Computed values

compound, case, theory, r(Cu–N) of the scissile bond [Å], MBO of the Cu–N bond that breaks in the reaction, r(H–Si) of the scissile bond [Å], MBO of the H–Si bond that breaks in the reaction, distance between the Cu and Si atoms that become bonded in the reaction [Å], MBO of the Cu–Si bond that forms in the reaction
the transition state of the gas-phase silylation Cu(dmap)2 + SiHCl3 → Cu(SiCl3)(dmap) + Hdmap, "doublet path, step 2 of 2; Hdmap: 1-dimethylamino-2-propanol, dmap: 1-dimethylamino-2-propoxide", ωB97X-D3(BJ), 2.04, 0.81, 2.25, 0.30, 3.10, 0.17